crystal & system & theory & remark & result \\
\hline
amorphous multicomponent oxide with In, Ga and Zn cations in a mole ratio of 4:1:1 & In atom (bonded to 6 O; to 5 O without the defect; 3.29 Å from the defect) at an O vacancy (charge +2; the missing O was bonded to 2 In and 1 Zn; nearest metals Zn at 1.9 Å, In at 1.9 Å, In at 2.3 Å, In at 3.1 Å and In at 3.2 Å) & HSE06 on r2SCAN geometries & such values missed their lab check, which had only other elements; a learned potential made the glass & C_Q (e²qQ/h) of ¹¹⁵In 89 MHz \\
amorphous multicomponent oxide with In, Ga and Zn cations in a mole ratio of 3:1:1 & In atom (with a share of the trapped electrons; neighbours O at 2.14, 2.16, 2.24 and 2.30 Å; nearest metal In at 2.91 Å; 1.85 Å from the defect) at an O vacancy with one H 3.4 Å away (charge -1; as H on metal; the missing O was bonded to 2 In, 1 Ga and 1 Zn; the metals nearest to the vacant site are In at 1.9 Å, In at 1.9 Å, In at 2.5 Å, Zn at 2.5 Å and Ga at 3.3 Å) & LAK on r2SCAN geometries & such values missed their lab check, which had only other elements; a learned potential made the glass; metals trap two of the electrons, and in HSE06 such forms are almost never as stable as charge +1; the sign means little, as η is near 1 & C_Q (e²qQ/h) of ¹¹⁵In -202 MHz; electric-field-gradient (EFG) asymmetry η 0.99 \\
amorphous In-Ga-Zn oxide (In:Ga:Zn = 3:2:1) & In atom (bonded to 6 O at 2.07 to 2.46 Å), defect-free, quenched sample 3 & r2SCAN & such values missed their lab check, which had only other elements; a learned potential made the glass & C_Q (e²qQ/h) of ¹¹⁵In 292 MHz; electric-field-gradient (EFG) asymmetry η 0.15 \\
amorphous In-Ga oxide (In:Ga = 1:1) & In atom (bonded to 6 O; 3.56 Å from the defect) at interstitial H (charge -1; as a hydroxyl; nearest metals Ga at 2.3 Å, Ga at 2.5 Å, In at 2.5 Å, In at 3.2 Å and In at 3.2 Å) & LAK on r2SCAN geometries & such values missed their lab check, which had only other elements; a learned potential made the glass; metals trap two of the electrons, and in HSE06 such forms are almost never as stable as charge +1; includes a lasting rearrangement of the glass & C_Q (e²qQ/h) of ¹¹⁵In -284 MHz \\
amorphous InZnO_x (In/Zn = 5/1) & In atom (bonded to 5 O; 3.31 Å from the defect) at an O vacancy holding two H (charge 0; as two H on metals; the missing O was bonded to 2 In and 1 Zn; nearest metals Zn at 1.9 Å, In at 2.2 Å, In at 2.4 Å, Zn at 3.2 Å and In at 3.4 Å) & LAK on r2SCAN geometries & such values missed their lab check, which had only other elements; a learned potential made the glass; the structure isn't a minimum in HSE06; the sign means little, as η is near 1 & C_Q (e²qQ/h) of ¹¹⁵In -194 MHz \\
amorphous multicomponent oxide with In, Ga and Zn cations in a mole ratio of 2:3:1 & In atom (bonded to 5 O at 2.11 to 2.26 Å), pristine, quenched model 6 & HSE06 on r2SCAN geometries & such values missed their lab check, which had only other elements; a learned potential made the glass; the sign means little, as η is near 1 & C_Q (e²qQ/h) of ¹¹⁵In 166 MHz \\
amorphous InGaO_x (In/Ga = 1/2) & In atom (bonded to 5 O; 2.54 Å from the defect) at an O vacancy holding two H (charge +2; as one H on metal and a hydroxyl; the missing O was bonded to 2 Ga; nearest metals Ga at 1.8 Å, Ga at 2.0 Å, Ga at 2.7 Å, In at 3.3 Å and In at 3.5 Å) & r2SCAN & such values missed their lab check, which had only other elements; a learned potential made the glass & C_Q (e²qQ/h) of ¹¹⁵In 301 MHz; electric-field-gradient (EFG) asymmetry η 0.41 \\
amorphous multicomponent oxide with In, Ga and Zn cations in a mole ratio of 5:1:3 & In atom (bonded to 6 O; 2.62 Å from the defect) at two interstitial H from a split H2 (charge 0; as one H on metal and a hydroxyl; the metals nearest to either H are Zn at 1.7 Å, Zn at 2.0 Å, In at 2.5 Å, In at 2.6 Å and In at 2.6 Å) & LAK on r2SCAN geometries & such values missed their lab check, which had only other elements; a learned potential made the glass; the sign means little, as η is near 1 & C_Q (e²qQ/h) of ¹¹⁵In -189 MHz \\
amorphous In-Ga-Zn oxide (In:Ga:Zn = 10:1:1) & In atom (bonded to 5 O; 3.28 Å from the defect) at an O vacancy (charge +2; the missing O was bonded to 2 In and 1 Ga; nearest metals Ga at 1.3 Å, In at 2.4 Å, In at 2.5 Å, Zn at 2.9 Å and In at 3.3 Å) & LAK on r2SCAN geometries & such values missed their lab check, which had only other elements; a learned potential made the glass; includes a lasting rearrangement of the glass & C_Q (e²qQ/h) of ¹¹⁵In 241 MHz \\
amorphous In-Ga oxide (In:Ga = 2:1) & In atom (bonded to 6 O; 2.76 Å from the defect) at two interstitial H from a split H2 (charge 0; as one H on metal and a hydroxyl; the metals nearest to either H are In at 1.7 Å, Ga at 2.5 Å, In at 2.7 Å, In at 2.8 Å and In at 3.0 Å) & LAK on r2SCAN geometries & such values missed their lab check, which had only other elements; a learned potential made the glass & C_Q (e²qQ/h) of ¹¹⁵In -254 MHz \\
amorphous InGaO_x (In/Ga = 1/5) & In atom (bonded to 6 O; 2.81 Å from the defect) at interstitial H (charge -1; as H on metal; nearest metals Ga at 1.7 Å, In at 1.8 Å, Ga at 2.3 Å, In at 2.8 Å and Ga at 3.6 Å) & HSE06 on r2SCAN geometries & such values missed their lab check, which had only other elements; a learned potential made the glass; usually not the lowest form at this charge & C_Q (e²qQ/h) of ¹¹⁵In 248 MHz \\
amorphous multicomponent oxide with In, Ga and Zn cations in a mole ratio of 1:1:2 & In atom (bonded to 5 O and 1 H; to 5 O without the defect; 1.97 Å from the defect) at interstitial H (charge -1; as H on metal; nearest metals Zn at 1.7 Å, In at 2.0 Å, In at 2.8 Å, Zn at 3.1 Å and Ga at 3.4 Å) & r2SCAN & such values missed their lab check, which had only other elements; a learned potential made the glass; usually not the lowest form at this charge & C_Q (e²qQ/h) of ¹¹⁵In 194 MHz; electric-field-gradient (EFG) asymmetry η 0.40 \\
amorphous InZnO_x (In/Zn = 2/1) & In atom (bonded to 5 O; to 6 O without the defect; 2.48 Å from the defect) at an O vacancy (charge +2; the missing O was bonded to 3 In; nearest metals In at 2.4 Å, In at 2.5 Å, Zn at 2.8 Å, In at 3.2 Å and In at 3.4 Å) & r2SCAN & such values missed their lab check, which had only other elements; a learned potential made the glass & C_Q (e²qQ/h) of ¹¹⁵In -178 MHz; electric-field-gradient (EFG) asymmetry η 0.48 \\
amorphous multicomponent oxide with In, Ga and Zn cations in a mole ratio of 5:1:6 & In atom (bonded to 6 O; 3.74 Å from the defect) at an O vacancy holding one H (charge -1; as H on metal; the missing O was bonded to 4 In; nearest metals In at 1.5 Å, In at 2.1 Å, In at 2.2 Å, In at 2.5 Å and Zn at 3.7 Å) & r2SCAN & such values missed their lab check, which had only other elements; a learned potential made the glass; it may ionize in a larger cell; metals trap two of the electrons, and in HSE06 such forms are almost never as stable as charge +1 & C_Q (e²qQ/h) of ¹¹⁵In 258 MHz; electric-field-gradient (EFG) asymmetry η 0.69 \\
amorphous InGaO_x (In/Ga = 3/1) & In atom (bonded to 6 O; to 7 O without the defect; 2.58 Å from the defect) at interstitial H (charge +1; as a hydroxyl; nearest metals Ga at 2.5 Å, In at 2.5 Å, In at 2.6 Å, In at 2.6 Å and In at 3.1 Å) & r2SCAN & such values missed their lab check, which had only other elements; a learned potential made the glass & C_Q (e²qQ/h) of ¹¹⁵In 174 MHz; electric-field-gradient (EFG) asymmetry η 0.04 \\
amorphous multicomponent oxide with In, Ga and Zn cations in a mole ratio of 2:1:3 & In atom (with a share of the trapped electrons; neighbours O at 2.05, 2.15, 2.39 and 2.60 Å; nearest metal Zn at 2.55 Å; 3.89 Å from the defect) at an O vacancy holding one H (charge -1; as H on metal; the missing O was bonded to 3 In and 1 Zn; nearest metals In at 2.0 Å, Zn at 2.4 Å, In at 2.4 Å, In at 2.5 Å and Zn at 2.9 Å) & LAK on r2SCAN geometries & such values missed their lab check, which had only other elements; a learned potential made the glass; metals trap two of the electrons, and in HSE06 such forms are almost never as stable as charge +1; includes a lasting rearrangement of the glass; the sign means little, as η is near 1 & C_Q (e²qQ/h) of ¹¹⁵In -439 MHz; electric-field-gradient (EFG) asymmetry η 0.92 \\
amorphous InGaZnO4 generated with a cooling rate of 3 K/ps & In atom (bonded to 6 O; 3.71 Å from the defect) at an O vacancy holding one H (charge -1; as H on metal; the missing O was bonded to 2 Ga and 2 Zn; nearest metals Ga at 1.6 Å, Zn at 1.7 Å, Zn at 2.0 Å, Ga at 2.5 Å and Zn at 3.4 Å) & LAK on r2SCAN geometries & such values missed their lab check, which had only other elements; a learned potential made the glass; it may ionize in a larger cell; metals trap two of the electrons, and in HSE06 such forms are almost never as stable as charge +1 & C_Q (e²qQ/h) of ¹¹⁵In 243 MHz \\
amorphous multicomponent oxide with In, Ga and Zn cations in a mole ratio of 3:1:2 & In atom (bonded to 6 O; 3.34 Å from the defect) at an O vacancy with one H 2.3 Å away (charge -1; as H on metal; the missing O was bonded to 3 In and 1 Ga; the metals nearest to the vacant site are Ga at 1.8 Å, In at 2.1 Å, In at 2.3 Å, In at 2.7 Å and Zn at 3.0 Å) & r2SCAN & such values missed their lab check, which had only other elements; a learned potential made the glass; the structure isn't a minimum in HSE06; it may ionize in a larger cell; metals trap two of the electrons, and in HSE06 such forms are almost never as stable as charge +1 & C_Q (e²qQ/h) of ¹¹⁵In -310 MHz; electric-field-gradient (EFG) asymmetry η 0.25 \\
amorphous In-Zn oxide (In:Zn = 1:1) & In atom (bonded to 6 O; 3.33 Å from the defect) at an O vacancy holding one H (charge +1; as H on metal; the missing O was bonded to 2 In and 2 Zn; nearest metals Zn at 1.9 Å, In at 2.1 Å, In at 2.2 Å, Zn at 2.3 Å and Zn at 3.0 Å) & r2SCAN & such values missed their lab check, which had only other elements; a learned potential made the glass & C_Q (e²qQ/h) of ¹¹⁵In 241 MHz; electric-field-gradient (EFG) asymmetry η 0.24 \\
amorphous In2O3 & In atom (with a share of the trapped electrons; neighbours O at 2.15, 2.15, 2.18, 2.21 and 2.45 Å; nearest metal In at 2.86 Å; 2.67 Å from the defect) at interstitial H (charge -1; as a hydroxyl; nearest metals In at 2.4 Å, In at 2.5 Å, In at 2.7 Å, In at 2.9 Å and In at 2.9 Å) & LAK on r2SCAN geometries & such values missed their lab check, which had only other elements; a learned potential made the glass; it may ionize in a larger cell; metals trap two of the electrons, and in HSE06 such forms are almost never as stable as charge +1; includes a lasting rearrangement of the glass & C_Q (e²qQ/h) of ¹¹⁵In 225 MHz; electric-field-gradient (EFG) asymmetry η 0.23 \\
amorphous multicomponent oxide with In, Ga and Zn cations in a mole ratio of 1:2:1 & In atom (bonded to 5 O; 2.00 Å from the defect) at an O vacancy (charge +2; the missing O was bonded to 1 In and 3 Ga; nearest metals In at 2.0 Å, Ga at 2.3 Å, Ga at 2.3 Å, Ga at 2.6 Å and Ga at 3.4 Å) & r2SCAN & such values missed their lab check, which had only other elements; a learned potential made the glass; includes a lasting rearrangement of the glass & C_Q (e²qQ/h) of ¹¹⁵In 188 MHz; electric-field-gradient (EFG) asymmetry η 0.73 \\